{"compound": "an interstitial H2 molecule in amorphous In-Ga oxide (In:Ga = 1:2)", "method": "hybrid DFT (HSE06)", "remark": "a learned potential made the glass; not checked against measurements", "H₂ migration barrier standard deviation (lowest single hop per site, over sites next to voids, defect charge 0) [eV]": 0.48}